HSE06 (relaxed in HSE06) run on interstitial H in amorphous InGaZnO4 of low density (4.75 g/cm³), 168-atom sample no. 5, Fermi level at the conduction band minimum, against ½H2 (remark: a learned potential made the glass; not checked against measurements) finished: defect formation energy at the lowest-energy site, q = +1 = -0.81 eV, lowest formation energy over sites at charge -1, considering only hydride configurations at -1 = -0.01 eV, minimum formation energy across sites in the -1 charge state (O–H configuration with two electrons trapped nearby) = -0.26 eV